First-principles data

formula & case & method & mean electron mass [m_e] \\
\hline
4H-CdBr₂ & 2D form, 1-layer & r2SCAN+D4 & 0.38 \\